DFT results

r²SCAN gives Y3Cu2In4 (C2/m) a states at the Fermi level per eV per atom of its element (Y 4d) of 0.92, a states at the Fermi level per eV per atom of its element (Cu 3d) of 0.11, a states at the Fermi level per eV per atom of its element (In 5s) of 0.021 and a states at the Fermi level per eV per atom of its element (In 5p) of 0.26. HSE06 predicts that RbCdSbBr6 (P312) has a calculated least direct gap of 3.69 eV, a calculated band gap with spin-orbit coupling of 3.39 eV and a calculated least direct gap with spin-orbit coupling of 3.39 eV.